At the r2SCAN+rVV10 level, GaMe3 adsorbed on hydroxylated monoclinic ZrO2(-111), with 2.3 terminal OH, 2.3 bridging OH and 2.3 H2O per nm² (adsorbed as the whole molecule, 0.75 per square nanometre) (remark: a bond of the surface opens) shows a closest bonding distance of adsorbate Ga to surface O of 2.05 Å and a largest Δd(Ga-C) on adsorption of 0.043 Å.